First-principles data

Na2CoGaO4 in R-3m by r2SCAN+U => mean Bader charge (Na) 0.86 e, mean Bader charge (Co) 1.46 e, mean Bader charge (Ga) 1.96 e, mean Bader charge (O) -1.28 e